DFT results

With DFT-r2SCAN, we obtain for the Vac_N× defect (next to 6 Ti) in CrTi2NbN4 [R3m] (32-atom cell) (remark: doubtful) a total magnetic moment per cell of 9.943 Bohr magnetons. With DFT (LDA), we obtain for Zn substituting for Li (site 2 of 2) in Li2CoSnS4 [Pc] (1 in 8) a total magnetic moment per cell of 11 Bohr magnetons and a largest on-site spin moment of 2.164 Bohr magnetons. Calculations on the In_Cd defect in zinc blende cadmium selenide [F-43m] (1 in 16) with MS2 (remark: doubtful: the moment doesn't fit the electron count, so bands are partly filled on this k-mesh) yield a total magnetic moment per cell of 0.750 Bohr magnetons and a largest on-site spin moment of 0.172 Bohr magnetons. Calculations on the Ta_Zr defect in strontium zirconate (SrZrO3) [Pnma] (1 in 8) with DFT-PBEsol (remark: doubtful) yield a total magnetic moment per cell of 0.253 Bohr magnetons and a largest on-site spin moment of 0.042 Bohr magnetons.